Calculated properties

α-As2Te3, Ca-for-As substitution, on the 4i site with 3 Te neighbours at a mean 2.67 Å
functional: DD-RSH-CAM
distance from the Ca atom to its nearest neighbour, Te (charge -1): 3.08 Å
displacement of the Ca atom from the lattice site (charge -1): 0.81 Å